monoclinic hafnium dioxide (P21/c), Ir interstitial defect, charge 0, spin 1/2, about C1 symmetry, nucleus: O with 3 Hf at 2.13 to 2.22 Å and 1 Ir at 2.15 Å, 2.15 Å from the atom with the most spin
functional: r2SCAN on HSE06 geometries
remark: this charge is never the stable one; in a test radical the isotropic part was over 25% off the all-electron value
isotropic ¹⁷O hyperfine coupling a: -54.5 MHz
axial ¹⁷O hyperfine coupling b (A∥ = a + 2b): -22.6 MHz

monoclinic zirconium oxide (P21/c), Ta–O complex (Ta_Zr–O_i), charge 0, spin 1/2, about C1 symmetry, nucleus: O with 3 Zr at 2.06 to 2.12 Å, 4.4 Å from the atom with the most spin
functional: hybrid DFT (HSE06)
remark: this charge is never the stable one
isotropic ¹⁷O hyperfine coupling a: -5.37 MHz
axial ¹⁷O hyperfine coupling b (A∥ = a + 2b): -2.99 MHz
quadrupole coupling eQVzz/h of ¹⁷O: -0.83 MHz
field-gradient asymmetry η: 0.75
net spin on the atom (in its Voronoi cell): 0.016 electrons
net s spin on the atom (in its PAW sphere): 0.001 electrons

beta-gallia (C2/m), Al–Mg complex (Al_Ga–Mg_Ga), charge 0, spin 1/2, on the Ga site with 6 O at a mean 2.00 Å and the Ga site with 6 O at a mean 2.00 Å, about C1 symmetry, nucleus: O with 2 Ga at 1.81 to 1.82 Å and 1 Mg at 1.97 Å, 2.88 Å from the atom with the most spin
functional: hybrid DFT (HSE06)
isotropic ¹⁷O hyperfine coupling a: -4.42 MHz
axial ¹⁷O hyperfine coupling b (A∥ = a + 2b): -4.84 MHz
quadrupole coupling eQVzz/h of ¹⁷O: 5.48 MHz
field-gradient asymmetry η: 0.61
net spin on the atom (in its Voronoi cell): 0.026 electrons
net s spin on the atom (in its PAW sphere): 0.001 electrons

rutile GeO2 (P42/mnm), Cd on Ge's site, charge 0, spin 1, about D2h symmetry, nucleus: O with 2 Ge at 1.84 Å and 1 Cd at 2.04 Å, 2.04 Å from the atom with the most spin, mean of 2 alike
functional: PBEsol on HSE06 geometries
remark: not a gapped ground state in this method
isotropic ¹⁷O hyperfine coupling a: -20.8 MHz
axial ¹⁷O hyperfine coupling b (A∥ = a + 2b): -11.3 MHz
quadrupole coupling eQVzz/h of ¹⁷O: 8.13 MHz
net spin on the atom (in its Voronoi cell): 0.141 electrons

alpha-aluminium oxide (R-3c), Ga–La complex (Ga_Al–La_Al), charge -1, spin 1/2, about C1 symmetry, nucleus: O with 3 Al at 1.81 to 1.92 Å and 1 Ga at 1.98 Å, 1.98 Å from the atom with the most spin
functional: r2SCAN on HSE06 geometries
remark: this charge is never the stable one; in a test radical the isotropic part was over 25% off the all-electron value
isotropic ¹⁷O hyperfine coupling a: -163 MHz
axial ¹⁷O hyperfine coupling b (A∥ = a + 2b): -17.3 MHz

ordered Hf0.5Zr0.5O2 (Pc), Al–Si complex (Al_Hf–Si_Hf), polar orthorhombic phase, Hf and Zr in alternate (001) planes, charge 0, spin 1/2, about C1 symmetry, nucleus: O with 1 Hf at 2.05 Å, 1 Al at 2.08 Å, 1 Zr at 2.17 Å and 1 O at 2.19 Å, 2.19 Å from the atom with the most spin
functional: hybrid DFT (HSE06)
remark: a lower, rearranged state exists
isotropic ¹⁷O hyperfine coupling a: -76.7 MHz
axial ¹⁷O hyperfine coupling b (A∥ = a + 2b): -45.5 MHz
quadrupole coupling eQVzz/h of ¹⁷O: -3.26 MHz
field-gradient asymmetry η: 0.38
net spin on the atom (in its Voronoi cell): 0.274 electrons
net s spin on the atom (in its PAW sphere): 0.011 electrons

α-quartz SiO2 (P3221), B on Si's site next to interstitial Na, charge -1, spin 1/2, about C1 symmetry, nucleus: O with 2 Si at 1.60 to 1.72 Å and 1 Na at 2.16 Å, 1.72 Å from the atom with the most spin
functional: DD-PBE0 on HSE06 geometries
remark: this charge is never the stable one
isotropic ¹⁷O hyperfine coupling a: -15.2 MHz
axial ¹⁷O hyperfine coupling b (A∥ = a + 2b): -1.22 MHz
quadrupole coupling eQVzz/h of ¹⁷O: -5.75 MHz
net spin on the atom (in its Voronoi cell): 0.010 electrons

cubic yttrium(III) oxide, Zn on the Y site, charge +2, spin 3/2, on the Y site with 6 O at a mean 2.28 Å, about C3 symmetry, nucleus: O with 4 Y at 2.24 to 2.35 Å, 2.73 Å from the atom with the most spin, mean of 3 alike
functional: DD-PBE0 on HSE06 geometries
remark: a lower, rearranged state exists; the ground state is unsure
isotropic ¹⁷O hyperfine coupling a: -3.67 MHz
axial ¹⁷O hyperfine coupling b (A∥ = a + 2b): -4.26 MHz
quadrupole coupling eQVzz/h of ¹⁷O: -1.69 MHz
net spin on the atom (in its Voronoi cell): 0.074 electrons